{"compound": "gas-phase bond fission of BHF2 yielding BHF + F", "method": "PBE0-D3(BJ)//ωB97X-D3(BJ)", "remark": "not checked against measurements", "BDE at 0 K [eV]": 7.23}
{"compound": "gas-phase bond fission of NbBr4 yielding NbBr3 + Br", "method": "r²SCAN-D4//ωB97X-D3(BJ)", "remark": "not checked against measurements", "BDE at 0 K [eV]": 3.64}
{"compound": "gas-phase dissociation Co(MeCp)(CO) → Co(MeCp) + CO", "method": "r²SCAN-D4//ωB97X-D3(BJ)", "remark": "not checked against measurements", "BDE at 0 K [eV]": 2.67}
{"compound": "the gas-phase dissociation RuOF4 → RuF4 + O", "method": "CCSD(T)//ωB97X-D3(BJ)", "remark": "not checked against measurements; some of this molecule's thresholds have a large triples correction", "BDE at 0 K [eV]": 3.54}
{"compound": "dissociation of gaseous FeBr2(CO)4 into FeBr2(CO)3 and CO", "method": "ωB97M-V//ωB97X-D3(BJ)", "remark": "not checked against measurements; a ground state's spin is unsure", "BDE at 0 K [eV]": 0.70}
{"compound": "gas-phase dissociation Ru(MeCp)H → RuH + MeCp", "method": "PBE0-D3(BJ)//ωB97X-D3(BJ)", "remark": "not checked against measurements", "BDE at 0 K [eV]": 3.58}
{"compound": "the gas-phase dissociation Hf(NMe2)2(OEt) → Hf(NMe2)2 + OEt", "method": "PBE0-D3(BJ)//ωB97X-D3(BJ)", "remark": "not checked against measurements; a structure keeps a stray imaginary mode", "BDE at 0 K [eV]": 4.88}
{"compound": "the gas-phase dissociation GeMe3(OSiMe3) → GeMe3 + OSiMe3", "method": "ωB97M-V//ωB97X-D3(BJ)", "remark": "not checked against measurements", "BDE at 0 K [eV]": 4.78}
{"compound": "gas-phase dissociation SiMe2(SiH3) → SiMe2 + SiH3", "method": "CCSD(T)//ωB97X-D3(BJ)", "remark": "not checked against measurements", "BDE at 0 K [eV]": 2.24}
{"compound": "dissociation of gaseous Sn(NCO)4 into Sn(NCO)3 and NCO", "method": "r²SCAN-D4//ωB97X-D3(BJ)", "remark": "not checked against measurements", "BDE at 0 K [eV]": 3.30}
{"compound": "gas-phase bond fission of MoF2Cl3 yielding MoFCl3 + F", "method": "CCSD(T)//ωB97X-D3(BJ)", "remark": "not checked against measurements; some of this molecule's thresholds have a large triples correction", "BDE at 0 K [eV]": 3.53}
{"compound": "the gas-phase dissociation NiCl2(NH3) → NiCl(NH3) + Cl", "method": "CCSD(T)//ωB97X-D3(BJ)", "remark": "not checked against measurements", "BDE at 0 K [eV]": 3.21}